Computed values

Y6MnSn2, (10-10) film, about 14 Å thick (on the ordered crystal's own axes), with Ge for the outermost Sn by PBEsol -> work function φ 2.9 eV